[PET-OMat-S (machine-learned potential)] tetragonal Bi₂CuLa (#129): volume = 27.0 Å³/atom
[DFT-HSE06] monoclinic ordered Si₀.₅Ge₀.₅O₂ (#9): theoretical smallest direct gap = 6.674 eV
[OFR2] tetragonal VNb₇ (#139): volume = 17.1 Å³/atom
[SCAN+rVV10] CdP2O6 (P-31m): mean electron mass = 0.38 m_e